{"compound": "diamond-cubic germanium", "space_group": "Fd-3m, No. 227", "system": "I_Ge defect", "method": "hybrid DFT (HSE06)", "remark": "an unsure finite-size correction; spin-orbit coupling matters here, and is left out; this method missed its lab check", "transition level above valence band (+1/0) [eV]": 0.59, "transition level below conduction band (+1/0) [eV]": 0.17}
{"compound": "gaseous AlMe(OEt)⁻", "system": "anion of: ethoxo(methyl)aluminium", "method": "ωB97M-V//ωB97X-D3(BJ)", "ground-state spin multiplicity": 1}